Compound & Symmetry & Case & Theory & Remark & Result \\
\hline
Na3Cl2I & P-3m1 & Se substituting for I, under +2.4% of biaxial strain in the (0001) plane (on the ordered crystal's own axes), 1 in 4 & HSEsol & doubtful & total spin magnetic moment of the cell 1 Bohr magnetons \\
defect chalcopyrite mercury gallium selenide & - & substitutional titanium impurity at the gallium site (site 1 of 2), Ti doping level: 25% & TPSS & - & total spin magnetic moment of the cell 0.958 Bohr magnetons; maximum local spin moment 0.724 Bohr magnetons \\
paramelaconite (Cu$_{4}$O$_{3}$) & - & neutral copper vacancy defect (2-fold site), 28-atom supercell & DFT-PBE & doubtful & total spin magnetic moment of the cell 2.322 Bohr magnetons \\
ilmenite-type MnNiO3 & R-3 & neutral Ni vacancy, 40-atom cell & DFT-PBEsol & - & total spin magnetic moment of the cell 8.019 Bohr magnetons; maximum local spin moment 2.428 Bohr magnetons \\
Mg$_{2}$GeSiN$_{4}$ & I$\bar{4}$, no. 82 & neutral magnesium vacancy defect (site 2 of 2), 40-atom supercell & revTPSS & - & total spin magnetic moment of the cell 2 Bohr magnetons; maximum local spin moment 0.278 Bohr magnetons \\
Mg2Zn2S3Se & P3m1 & As substituting for Se, 1 in 4 & HSEsol & doubtful: the k-mesh, or the interpolation on it, may be too coarse & total spin magnetic moment of the cell 0.000 Bohr magnetons; maximum local spin moment 0.000 Bohr magnetons \\
Al$_{6}$C$_{3}$N$_{2}$ & R$\bar{3}$m, no. 166 & neutral carbon vacancy defect (4-fold site), 33-atom supercell & DFT (LDA) & doubtful & total spin magnetic moment of the cell 0.000 Bohr magnetons \\
GaInAsSb & Pmm2, no. 25 & neutral antimony-on-indium antisite, 32-atom supercell & DFT-PBEsol & doubtful & total spin magnetic moment of the cell 0.248 Bohr magnetons; maximum local spin moment 0.030 Bohr magnetons \\